| Crystal | Case | Theory | Remark | Migration barrier along the easiest direction, referenced to bulk [eV] | Migration barrier in the easiest direction minus the bulk's, plus the segregation energy [eV] |
|---|---|---|---|---|---|
| diffusion of the interstitial F along the coincidence interface of Si-terminated CoSi2(111) with β-Si3N4(0001) | 4:1 lattice match, 0° rotation, strains of -1.2% and -1.2% in Si3N4 | DFT (PBEsol) | the same calculation in r2SCAN missed its lab check; an idealized interface; some host atoms leave their sites in the lowest form; depends on the coverage, as the cell is narrow | -0.19 | -1.88 |